First-principles data

scalar-relativistic MP2 predicts that an isolated pair of neutral Be and Sr atoms (lowest electronic state found, classical scattering by the repulsive part of the potential, by centre-of-mass energy) (remark: not checked against measurements; less sure, as one determinant describes the pair poorly) has a transport cross-section σ$_{tr}$ at E = 100 eV of 2.43 Å², a transport cross-section σ$_{tr}$ at E = 300 eV of 1.22 Å², a transport cross-section σ$_{tr}$ at E = 1000 eV of 0.517 Å² and a transport cross-section σ$_{tr}$ at E = 3000 eV of 0.199 Å².
scalar-relativistic ωB97M-V predicts that a pair of neutral Mg and Fe atoms in vacuum (lowest electronic state obtained, classical binary collision, repulsive part of the potential only, energy in the centre-of-mass frame) (remark: not checked against measurements) has a transport cross-section σ$_{tr}$ at E = 100 eV of 2.86 Å², a transport cross-section σ$_{tr}$ at E = 300 eV of 1.63 Å², a transport cross-section σ$_{tr}$ at E = 1000 eV of 0.751 Å² and a transport cross-section σ$_{tr}$ at E = 3000 eV of 0.345 Å².
scalar-relativistic CCSD(T) predicts that a pair of neutral F and V atoms in vacuum (lowest electronic state obtained, classical binary collision, repulsive part of the potential only, energy in the centre-of-mass frame) (remark: not checked against measurements; less sure, as one determinant describes the pair poorly) has a transport cross-section σ$_{tr}$ at E = 3000 eV of 0.260 Å².
scalar-relativistic r²SCAN predicts that a pair of neutral Ru and Pt atoms in vacuum (lowest electronic state obtained, classical binary collision, repulsive part of the potential only, energy in the centre-of-mass frame) (remark: not checked against measurements) has a transport cross-section σ$_{tr}$ at E = 100 eV of 4.97 Å², a transport cross-section σ$_{tr}$ at E = 300 eV of 3.36 Å², a transport cross-section σ$_{tr}$ at E = 1000 eV of 2.02 Å² and a transport cross-section σ$_{tr}$ at E = 3000 eV of 1.14 Å².
scalar-relativistic PBE0 predicts that a pair of neutral K and Sc atoms in vacuum (lowest electronic state obtained, classical binary collision, repulsive part of the potential only, energy in the centre-of-mass frame) (remark: not checked against measurements) has a transport cross-section σ$_{tr}$ at E = 100 eV of 3.59 Å², a transport cross-section σ$_{tr}$ at E = 300 eV of 2.00 Å², a transport cross-section σ$_{tr}$ at E = 1000 eV of 0.955 Å² and a transport cross-section σ$_{tr}$ at E = 3000 eV of 0.425 Å².
scalar-relativistic PBE0 predicts that an isolated pair of neutral N and P atoms (lowest electronic state found, classical scattering by the repulsive part of the potential, by centre-of-mass energy) (remark: not checked against measurements) has a transport cross-section σ$_{tr}$ at E = 100 eV of 2.01 Å², a transport cross-section σ$_{tr}$ at E = 300 eV of 1.04 Å², a transport cross-section σ$_{tr}$ at E = 1000 eV of 0.428 Å² and a transport cross-section σ$_{tr}$ at E = 3000 eV of 0.165 Å².
scalar-relativistic LDA predicts that an isolated pair of neutral Ba and Bi atoms (lowest electronic state found, classical scattering by the repulsive part of the potential, by centre-of-mass energy) (remark: not checked against measurements) has a transport cross-section σ$_{tr}$ at E = 100 eV of 6.66 Å², a transport cross-section σ$_{tr}$ at E = 300 eV of 4.21 Å², a transport cross-section σ$_{tr}$ at E = 1000 eV of 2.40 Å² and a transport cross-section σ$_{tr}$ at E = 3000 eV of 1.33 Å².
scalar-relativistic CCSD(T) gives a pair of neutral K and Zn atoms in vacuum (lowest electronic state obtained, classical binary collision, repulsive part of the potential only, energy in the centre-of-mass frame) (remark: not checked against measurements) a transport cross-section σ$_{tr}$ at E = 100 eV of 3.48 Å², a transport cross-section σ$_{tr}$ at E = 300 eV of 1.98 Å², a transport cross-section σ$_{tr}$ at E = 1000 eV of 1.03 Å² and a transport cross-section σ$_{tr}$ at E = 3000 eV of 0.505 Å².
scalar-relativistic CCSD(T) gives a pair of neutral Y and La atoms in vacuum (lowest electronic state obtained, classical binary collision, repulsive part of the potential only, energy in the centre-of-mass frame) (remark: not checked against measurements) a transport cross-section σ$_{tr}$ at E = 100 eV of 5.80 Å², a transport cross-section σ$_{tr}$ at E = 300 eV of 3.61 Å² and a transport cross-section σ$_{tr}$ at E = 1000 eV of 1.93 Å².
scalar-relativistic CCSD(T) predicts that an isolated pair of neutral Cu and Ru atoms (lowest electronic state found, classical scattering by the repulsive part of the potential, by centre-of-mass energy) (remark: not checked against measurements; less sure, as one determinant describes the pair poorly) has a transport cross-section σ$_{tr}$ at E = 100 eV of 3.92 Å², a transport cross-section σ$_{tr}$ at E = 300 eV of 2.49 Å², a transport cross-section σ$_{tr}$ at E = 1000 eV of 1.40 Å² and a transport cross-section σ$_{tr}$ at E = 3000 eV of 0.765 Å².
scalar-relativistic CCSD(T) predicts that a pair of neutral Be and Nb atoms in vacuum (lowest electronic state obtained, classical binary collision, repulsive part of the potential only, energy in the centre-of-mass frame) (remark: not checked against measurements) has a transport cross-section σ$_{tr}$ at E = 100 eV of 2.23 Å², a transport cross-section σ$_{tr}$ at E = 300 eV of 1.20 Å², a transport cross-section σ$_{tr}$ at E = 1000 eV of 0.529 Å² and a transport cross-section σ$_{tr}$ at E = 3000 eV of 0.213 Å².
scalar-relativistic LDA gives a pair of neutral B and Cl atoms in vacuum (lowest electronic state obtained, classical binary collision, repulsive part of the potential only, energy in the centre-of-mass frame) (remark: not checked against measurements) a transport cross-section σ$_{tr}$ at E = 100 eV of 1.93 Å², a transport cross-section σ$_{tr}$ at E = 300 eV of 0.948 Å², a transport cross-section σ$_{tr}$ at E = 1000 eV of 0.376 Å² and a transport cross-section σ$_{tr}$ at E = 3000 eV of 0.137 Å².